When a two-dimensional structure of AgSO3F (silver fluorosulfate) (space group C2/m, no. 12) (thickness of 2 layers) is calculated with HSE06@PBE, the ionization potential is 8.09 eV. We ran PBEsol+D3 on a sheet of Ga2TeSe (space group R3m) (1 layer) (remark: doubtful) and found that its ionization potential is 5.07 eV. When a two-dimensional structure of BiSbSeTe2 (space group R3m, no. 160) (thickness of 2 layers) is calculated with PBEsol+D3(BJ) (remark: doubtful), the ionization potential is 4.93 eV. We ran DFT (r2SCAN) on rutile germanium dioxide(1 0 0) (space group P4_2/mnm, no. 136) (d_slab = 6.6 Å) and found that its ionization potential is 8.87 eV.